{"compound": "orthorhombic tantalum vanadium silicide Ta₂VSi₆", "space_group": "No. 21", "system": "ε_biax = -1.5% in the (001) plane", "method": "PBE", "density of states within about 0.2 eV of the Fermi level [states/eV per atom]": 0.415, "energy relative to the unstrained cell [meV/atom]": 8.498, "mean in-plane stress, positive in tension [GPa]": -6.451}